crystal; case; functional; remark; Mo 3d5/2 core-level binding energy relative to EF (calibrated against one experimental peak) [eV]; Mo 3d5/2 core-level shift with respect to the substrate line [eV]
bare (110)-oriented molybdenum surface; "surface Mo atom (bonded to H and 10 Mo, and to C and Si of the adsorbate; 0.1 Å above the adsorbate-free surface's top heavy atom; one of 2 alike) beside reacted SiMe3Cl (split into C3H9Si (on Mo) and Cl (on Mo)), coverage 0.89 per nm²"; RPBE ΔSCF on r2SCAN+rVV10 geometries; "its lab check passed, but had no case like this; other products may be lower"; 227.80; -0.10